According to DFT-PBEsol, MgYAu<sub>2</sub> (P4/mmm) has a V/N of 20 Å³ per atom.
At the optB88-vdW level, Ti<sub>2</sub>WAl (1 1 0) (P4/mmm) (9.1 Å thick) (remark: doubtful: it includes the strain energy of another functional's geometry) shows a surface energy γ of 2.3 J/m2.
At the DFT-PBEsol level, K<sub>4</sub>Ag<sub>2</sub>SbBi (Amm2) shows an average electron effective mass of 0.31 m0.
At the DFT-PBEsol level, a neutral vacant lead site (VPb) in CaPtPb<sub>2</sub>O<sub>6</sub> (Cmmm) (30-atom cell, chemical potentials of the pure elements) shows a defect formation enthalpy ΔH<sub>f</sub> of 5.1 eV.
At the DFT (LDA) level, a neutral Pb vacancy in orthorhombic N2PbS2 (#19) (40-atom cell, chemical potentials of the pure elements) (remark: doubtful: it includes the strain energy of another functional's geometry) shows a defect formation enthalpy ΔH<sub>f</sub> of 2.7 eV.
At the DFT (LDA) level, V<sub>2</sub>Mo (I4/mmm) (remark: doubtful: it includes the strain energy of another functional's geometry) shows a formation energy of -0.1 eV per atom.
At the DD-PBE0 level, NaBa<sub>3</sub>TaO<sub>6</sub> (R-3c) shows a calculated largest spacing between adjacent energy levels near the Fermi level of 5.753 eV and a calculated energy gap between occupied and unoccupied states of 5.753 eV.
According to DFT (LDA), zirconium substituting for vanadium (Zr<sub>V</sub>) in V<sub>2</sub>Cr<sub>3</sub> (I4/mmm) (sublattice concentration 1/10) has a D(E) averaged from about 0.4 eV below to about 0.4 eV above E<sub>F</sub> of 0.870 states/eV per atom.